Calculated properties

InSbSSe₂ (space group No. 156), -0.5% [11-20] uniaxial strain by r²SCAN+D3(BJ) => onset of strong absorption (10 per μm) 1.762 eV, reflectance at 589 nm 47.96 %, refractive index at 589 nm 4.637, extinction coefficient at 589 nm 1.966, refractive index at 193 nm 1.063, extinction coefficient at 193 nm 1.643